PBEsol+DMFT predicts that Ti4N [Pm-3m] has a highest long-lived on-site d-electron moment in the paramagnetic (PM) phase of 0.359 μ_B and a largest instantaneous d-shell moment m_inst of 1.716 μ_B.